DFT results

compound & symmetry & system & theory & density of states within about 0.4 eV of the Fermi level [states/eV per atom] \\
\hline
Pt$_{4}$S$_{4}$Se$_{3}$Te & Pm, No. 6 & Cl at the S position (site 3 of 4), 1 in 8 & mBEEF & 0.226 \\
Ca$_{4}$MgAg & P4/mmm, No. 123 & neutral native Ag interstitial, 24-atom cell & LDA & 0.857 \\